In experiments on TaB2 (P6/mmm), the formation enthalpy is -209.3 kJ/mol (298 K). RPBE on rescaled r2SCAN geometries gives TaB2 (space group P6/mmm) an enthalpy of formation of -0.63 eV atom⁻¹.
detailed balance with unit sticking on rev-vdW-DF2 predicts that SiH3CH2CHCH2 adsorbate on CoSi2(111), Si-terminated (remark: this method missed its lab check on binding energies) has a log10 of the desorption rate constant in s⁻¹ at 200 °C of 11.0, a log10 of the desorption rate constant in s⁻¹ at 300 °C of 12.2 and a log10 of the desorption rate constant in s⁻¹ at 400 °C of 13.0.
ωB97X-D3(BJ) gives gaseous InBr3(thf)⁺ (doublet, cation of: tribromo(tetrahydrofuran)indium) a Hirshfeld atomic charge of In of 0.59 e, a minimum Hirshfeld charge on a single Br atom of -0.09 e, a most positive Hirshfeld charge on a single Br atom of 0.06 e, a Hirshfeld charge on the tetrahydrofuran ligand of 0.38 e, a Hirshfeld spin population on the In atom of 0.01 and a minimum Hirshfeld atomic spin population ρs(Br) of 0.00.
r2SCAN+rVV10 predicts that a surface Ru atom (bonded to 2 H, 6 Al and 4 Ru; 0.1 Å above the adsorbate-free surface's top heavy atom; one of 3 alike) beside reacted trisilylamine (split into H4NSi3 (on Al and Ru) and 5 × H (on Ru)) on clean (110) surface of RuAl (adsorbate coverage of 1.00 per nm²) (remark: other products may be lower) has a distance from Ru to its nearest bonded H neighbour of 1.83 Å, a maximum bond distance r_max(Ru–H) of 1.84 Å, a distance from Ru to its nearest bonded Al neighbour of 2.56 Å, a maximum bond distance r_max(Ru–Al) of 2.65 Å, a shortest Ru-Ru bond distance of 2.84 Å and a largest bond length d(Ru–Ru) of 3.06 Å.
r2SCAN predicts that a pair made of tin at the germanium position and hydrogen at an interstitial site (Sn_Ge–H_i) in zinc blende Si0.5Ge0.5 (ordered alloy, charge state -1) (remark: such values missed their lab check; one k-point can split like atoms by about 0.3 eV) has an initial-state Ge 2p core-level shift (CLS) in binding energy vs. pristine bulk, mean over 3 atoms 2.5 Å from the defect centre of -0.50 eV and an initial-state Ge 2p core-level shift (CLS) in binding energy vs. pristine bulk, mean over 4 atoms 4.6 Å from the defect centre of -0.23 eV.
ωB97M-V/C-PCM//B3LYP-D4 gives the aqueous cleavage of the Si-O bond of Si(OH)3-OSi(OH)3 (a cluster model of SiO2) by HF with H3PO4 (3 further explicit waters, etchant at 1 mol/L, its parts already together, associative path) (remark: this method missed its lab check) a ΔG‡ at 25 °C (maximum rise in G from the reactants or any prior minimum) of 64.8 kJ/mol and a log₁₀(k_TST/s⁻¹) per bond (25 °C, [preassociated etchant] = 1 M) of 1.4.
r2SCAN with a full core hole predicts that an O atom (neighbours Ga at 1.84 Å (which has 4 O), Ga at 2.01 Å (5 O), In at 2.08 Å (6 O); 2.77 Å from the defect) at an O vacancy (charge +2; the missing O was bonded to 2 In and 1 Ga; nearest metals In at 2.1 Å, In at 2.4 Å, Ga at 2.6 Å, Ga at 3.6 Å and In at 3.7 Å) in amorphous In-Ga-O with In:Ga = 1:1 (convolved with a 1 eV broadening function, energies calibrated on the observed peak of ZnO) (remark: not checked against measurements; a learned potential made the glass; includes a lasting rearrangement of the glass) has a peak absorption cross section at the oxygen K edge (1st peak out of 4) of 1.00 Mb, an O K-edge XANES peak height (absolute cross section, 2nd of 4 peaks) of 0.94 Mb, a peak absorption cross section σ_peak at the oxygen K edge (3rd peak out of 4) of 0.41 Mb and an O K-edge NEXAFS peak height (absolute cross section, 4th of 4 peaks) of 0.45 Mb.
PBE0-D3(BJ)//ωB97X-D3(BJ) gives the gas-phase ion-pair formation e⁻ + MoHF4 → MoHF3⁺ + F⁻ + e⁻ (remark: not checked against measurements) a thermochemical threshold Eth(0 K) of 10.05 eV.
PBEsol predicts that off-center N on Cu's site in Cu2Al3 (space group P-3m1) (remark: not checked against measurements) has a formation energy above that of the most favorable N site, at the Cu-rich extreme where the formation energy of a native defect falls to zero of 0.00 eV, a formation energy above that of the most favorable N site, at the Al-rich extreme where the formation energy of a native defect falls to zero of 0.00 eV and a defect formation energy relative to the lowest-energy N site, with chemical potentials halfway between their extremes of 0.00 eV.
transition-state theory on r2SCAN+rVV10 gives the etch step *HfCl2 + *O + HF(g) + H2O(g) → *HfCl2-F + *O-H + H2O(g) (HF splitting its H-F bond over HfCl2 and O, with H2O as the proton's relay) on monoclinic HfO2(-111) after chlorination, carrying 2.3 terminal Cl/nm² and 6.9 bridging Cl/nm² (at a site where one Hf atom starts bonded to O at 1.98, O at 2.03, O at 2.06, O at 2.17, O at 2.31, Cl at 2.42, Cl at 2.73 Å, 1.31 nm² cell) (remark: not checked against measurements; a barrierless path may exist; a higher saddle may lie on the way; includes the strain of a crowded layer; the products lie above the transition state) a log10 k (k in s⁻¹) at 25 °C, starting from the adsorbed state of -7.2, a log10 k (k in s⁻¹) at 250 °C, starting from the adsorbed state of 0.3 and a log10 k (k in s⁻¹) at 600 °C, starting from the adsorbed state of 4.2.
transition-state theory on rev-vdW-DF2//r2SCAN+rVV10 gives (dimethylamino)trimethylsilane adsorbed on 4H-SiC(0001), with one H on each top Si atom (0.98 nm² cell) (remark: not checked against measurements; on the hexagonally stacked one of this polytype's two terraces) a log10 k_des (k_des in s⁻¹) for desorption of the intact molecule at 150 °C of 12.8.
r2SCAN gives orthorhombic TiSi2 (titanium disilicide) (space group Fddd) (structure type C54, axis convention c > a > b, tensile axis [010], other σij = 0) a d(Ti–Si) of the most stretched bond at tensile strain ε = 0% of 2.740 Å, a d(Ti–Si) of the most stretched bond at tensile strain ε = 1% of 2.761 Å, a d(Ti–Si) of the most stretched bond at tensile strain ε = 2.5% of 2.794 Å, a d(Ti–Si) of the most stretched bond at tensile strain ε = 5% of 2.849 Å, a d(Ti–Si) of the most stretched bond at tensile strain ε = 7.5% of 2.905 Å and a d(Ti–Si) of the most stretched bond at tensile strain ε = 10% of 2.961 Å.